Compound & Case & Theory & Remark & E_removal (easiest site found, any ligands from the surface) [eV] \\
\hline
initially unpassivated 4H-SiC(11-20) with 29.8 nm⁻² adsorbed H & removal of one surface atom as SiH3(g), 1.07 nm² surface cell & r2SCAN+rVV10 & not checked against measurements; a rebuilt layer, which a real surface needn't reach; an upper bound & 3.75 \\
initially clean Ag(111) after adsorption of 27.8 H atoms per nm² & removal of one surface atom as Ag(g), 0.86 nm² surface cell & rev-vdW-DF2//r2SCAN+rVV10 & not checked against measurements; a rebuilt layer, which a real surface needn't reach; an upper bound & 3.33 \\
HCl/hydroxylated m-ZrO2(001), θ(HCl) = 7.5 nm⁻², bridging OH before adsorption 7.5 nm⁻² & removal of one surface atom as H2O(g), 1.07 nm² surface cell & RPBE//r2SCAN+rVV10 & not checked against measurements; a rebuilt layer, which a real surface needn't reach; an upper bound & 0.76 \\
initially clean ZrN(100) with 1.2 nm⁻² N exchanged for O & removal of one surface atom as Zr(g), 0.84 nm² surface cell & r2SCAN+rVV10 & not checked against measurements; an upper bound & 8.20 \\
initially clean Rh(100) after adsorption of 3.5 Br atoms per nm² & removal of one surface atom as Rh(g), 1.15 nm² surface cell & rev-vdW-DF2//r2SCAN+rVV10 & not checked against measurements; an upper bound & 6.60 \\
initially clean Nb(110) after adsorption of 6.5 S atoms per nm² & removal of one surface atom as Nb(g), 0.92 nm² surface cell & RPBE//r2SCAN+rVV10 & not checked against measurements; an upper bound & 7.01 \\
initially clean Ir(100) after adsorption of 6.8 S atoms per nm² & removal of one surface atom as Ir(g), 1.18 nm² surface cell & r2SCAN+rVV10 & not checked against measurements; an upper bound & 8.36 \\
rearranged form of amorphous SiO2 with free OH, after adsorbing 2.8 HF per nm² & removal of one surface atom as H2O(g), 1.45 nm² cell & HSE06//r2SCAN+rVV10 & not checked against measurements; a rebuilt layer, which a real surface needn't reach; an upper bound; one patch of a glass that a learned potential made & 0.61 \\
HCl/a-HfO2 at 6.7 HCl adsorbed per nm², with 6.7 OH per nm² before adsorption & removal of one surface atom as H2O(g), 1.20 nm² surface cell & rev-vdW-DF2//r2SCAN+rVV10 & not checked against measurements; a rebuilt layer, which a real surface needn't reach; an upper bound; one patch of a glass that a learned potential made & 1.08 \\
H-saturated diamond(100)-(2×1) (one H per dimer atom) bearing 2.0 adsorbed HCl per nm² & removal of one surface atom as CH2(g), 1.01 nm² surface cell & HSE06//r2SCAN+rVV10 & not checked against measurements; a rebuilt layer, which a real surface needn't reach; an upper bound & 6.16 \\
tetragonal SrTiO3(001) surface with SrO termination, bare to begin with, plus 5.0 adsorbed HF per nm² & removal of one surface atom as SrF2(g), 1.21 nm² surface cell & rev-vdW-DF2//r2SCAN+rVV10 & not checked against measurements; a rebuilt layer, which a real surface needn't reach; an upper bound & 4.02 \\
initially bare GaAs(110), after adsorbing 8.9 O per nm² & removal of one surface atom as AsO(g), 1.35 nm² cell & RPBE//r2SCAN+rVV10 & not checked against measurements; a rebuilt layer, which a real surface needn't reach; an upper bound & 3.43 \\
initially clean W(110) after adsorption of 4.7 Br atoms per nm² & removal of one surface atom as WBr4(g), 0.85 nm² surface cell & rev-vdW-DF2//r2SCAN+rVV10 & not checked against measurements; an upper bound & 10.52 \\
initially clean Al(100) after adsorption of 12.6 Br atoms per nm² & removal of one surface atom as AlBr(g), 1.27 nm² surface cell & r2SCAN+rVV10 & not checked against measurements; a rebuilt layer, which a real surface needn't reach; an upper bound & 1.85 \\
Ge(100)-(2×1), with one Cl on each dimer atom, after adsorbing 18.8 O per nm² & removal of one surface atom as GeCl(g), 1.28 nm² cell & RPBE//r2SCAN+rVV10 & not checked against measurements; a rebuilt layer, which a real surface needn't reach; an upper bound & 2.30 \\
F-covered Si(111) at 11.7 F atoms/nm², starting from the clean (2×2) reconstruction with adatoms and rest atoms & removal of one surface atom as SiF4(g), 1.53 nm² surface cell & rev-vdW-DF2//r2SCAN+rVV10 & not checked against measurements; a rebuilt layer, which a real surface needn't reach; an upper bound & 1.91 \\
initially bare anatase TiO2(001), after replacing 3.1 O per nm² by 2 Br each & removal of one surface atom as TiBr4(g), 1.28 nm² cell & HSE06//r2SCAN+rVV10 & not checked against measurements; a rebuilt layer, which a real surface needn't reach; an upper bound; the starting surface has a lower form & 2.02 \\
I adsorbed on clean InP(110), coverage 12.2 nm⁻² & removal of one surface atom as InI(g), 1.47 nm² surface cell & HSE06//r2SCAN+rVV10 & not checked against measurements; a lower structure may exist; a rebuilt layer, which a real surface needn't reach; an upper bound & 0.20 \\
β-Si3N4(0001) bearing 6.0 NH2 and 6.0 NH per nm², following the adsorption of 5.3 HCl per nm² & removal of one surface atom as SiCl4(g), 1.50 nm² surface cell & rev-vdW-DF2//r2SCAN+rVV10 & not checked against measurements; an upper bound & 6.43 \\
GaN(0001) (0.75 ML OH and 0.25 ML H2O filling the Ga top sites) + 1.9 HF adsorbed per nm² & removal of one surface atom as NH3(g), 1.05 nm² surface cell & RPBE//r2SCAN+rVV10 & not checked against measurements; a rebuilt layer, which a real surface needn't reach; an upper bound; the polar slab has an unscreened field; the starting surface has a lower form & 0.70 \\
H/Si0.5Ge0.5(100)-p(2×2) (buckled dimers) at 8.2 H nm⁻², from the clean surface & removal of one surface atom as SiH2(g), 1.23 nm² surface cell & r2SCAN+rVV10 & not checked against measurements; a rebuilt layer, which a real surface needn't reach; an upper bound; one random arrangement of the alloy & 4.91 \\
m-WO3(001), clean before modification, with 3.7 O nm⁻² converted to 2 Cl each & removal of one surface atom as WO2Cl2(g), 1.08 nm² surface cell & rev-vdW-DF2//r2SCAN+rVV10 & not checked against measurements; an upper bound & 3.37 \\
initially bare Ru(10-10), after adsorbing 1.1 Br per nm² & removal of one surface atom as Ru(g), 0.92 nm² cell & RPBE//r2SCAN+rVV10 & not checked against measurements; an upper bound; its electronic state is in doubt; r2SCAN+rVV10's magnetism here may be an artefact & 7.12 \\
Cl adsorbed on clean In0.5Ga0.5As(110), coverage 4.1 nm⁻² & removal of one surface atom as GaCl3(g), 1.46 nm² surface cell & r2SCAN+rVV10 & not checked against measurements; a rebuilt layer, which a real surface needn't reach; an upper bound; the alloy is an ordered stand-in & 2.63 \\